Computed values

1. Ge vacancy near the SiO2/Si0.75Ge0.25(001) interface (Si0.75Ge0.25 strained to Si), 2.1 Å from interface 1 on the Si0.75Ge0.25 side, at a site with 1 Ge and 3 Si nearest neighbours: HISS (remark: one site in one model; one charge is only metastable; the defect moves or rebonds away from this site; includes a wider rearrangement of the stack; its rebonding leaves an atom further out short of a bond; not converged with the cell's size; the same calculation in HSE06 missed its lab check) transition level above valence band of Si0.75Ge0.25 (+2/+1) -0.38 eV
2. Cu on Si's site near the interface of pseudomorphic Si0.75Ge0.25 on Si(001), 2.0 Å into Si from interface 1, 4-fold Si-coordinated site: DFT (r2SCAN) (remark: one site in one model; one charge is only metastable) transition level above valence band of Si0.75Ge0.25 (+1/0) -0.14 eV